Simulation summary

rutile TiO2 in P42/mnm, F on O's site next to a vacancy of O, charge +3; r2SCAN meta-GGA; Bader charge of Ti (one atom 2.7 Å from the defect's centre): 2.28 e; Bader charge of O (one atom 3.1 Å from the defect's centre): -1.17 e; Bader charge of Ti (one atom 3.1 Å from the defect's centre): 2.27 e; Bader charge of O (one atom 3.2 Å from the defect's centre): -1.10 e; Bader charge of O (one atom 3.3 Å from the defect's centre): -1.18 e; Bader charge of O (one atom 3.4 Å from the defect's centre): -1.18 e
tetragonal SrTiO3 in I4/mcm, Mg on Ti's site next to a vacancy of O, charge 0, on the O site with 2 Ti at 1.96 Å and 4 Sr at 2.76 Å, atom: Ti with 5 O at 1.78 to 1.94 Å, 2.1 Å from the defect; r2SCAN meta-GGA; Bader charge of Ti (ground state): 2.19 e; change in the Bader charge of Ti (from the perfect crystal): -0.10 e